Calculations on cubic SiC (3C, F-43m) with 3.7% of the carbon atoms replaced by phosphorus (1.8×10²¹ cm⁻³) (periodic arrangement of neutral dopant atoms, cell size and shape as in the undoped r2SCAN bulk) with r2SCAN (remark: not checked against measurements) yield an average relative lattice constant change expected on relaxing the supercell of 0.708 %, a (Δa/a)/N_dopant of 3.95 Å3 and a theoretical change in Eg due only to the lattice strain from the dopants of 0.014 eV.